{"formula": "adsorbed CH3CH2I on Ru(0001) bearing 2.9 preadsorbed trimethylenemethane (tmm) units per nm²", "case": "1.02 nm² cell, tmm: trimethylenemethane", "xc": "r²SCAN+rVV10//rev-vdW-DF2", "remark": "the same calculation in rev-vdW-DF2 missed its lab check on clean surfaces; it binds differently on the clean surface", "change in adsorption energy from the clean surface (positive if weaker) [eV]": 1.24}